Calculated properties

Q: What does DFT-r2SCAN give for hexagonal La7Pd3 (space group P6_3mc, no. 186)?
A: The V/N is 30.8 Å³/atom.

Q: What does DFT-r2SCAN give for β-LiAl (biaxially strained by +1% in the (111) plane)?
A: The N(E) within ~0.2 eV of E_F is 0.136 states/eV per atom, the total energy per atom referenced to zero strain is 1.281 meV/atom and the mean in-plane stress σ_∥ (positive = tensile) is 1.279 GPa.

Task: estimate the DFT-PBEsol result for trigonal GaBN2 (space group P3m1, no. 156) (biaxially strained by +1.6% in the (0001) plane).
Answer: total energy per atom referenced to zero strain 6.815 meV/atom and mean in-plane stress σ_∥ (positive = tensile) 7.989 GPa

Q: What does SevenNet-l3i5 (machine-learned potential) give for Ga5AlN6 (space group Cm) (remark: without LO-TO splitting)?
A: The highest phonon wavenumber at q = 0 (without LO–TO splitting) is 698 cm⁻¹.

Task: estimate the DFT-r2SCAN result for monoclinic LaTi3Si4 (space group Pm, no. 6) (-3.6% (010) biaxial strain, out-of-plane dimension fixed).
Answer: nearest-neighbor distance averaged over all atoms 2.507 Å, minimum first-shell distance around Si 2.381 Å and longest Si–neighbour distance in the first coordination sphere 3.044 Å

Task: estimate the DFT-PBE result for SnSi4C5 (space group P3m1).
Answer: V/N 11.6 Å³/atom

Task: estimate the PBE+D3(BJ) result for zinc-blende GeC.
Answer: low-frequency dielectric constant 11.0

Q: What does WC give for Au (space group Fm-3m)?
A: The N(E) within ~0.2 eV of E_F is 0.285 states/eV per atom and the Fermi velocity averaged over the Fermi surface is 13.32 10⁵ m/s.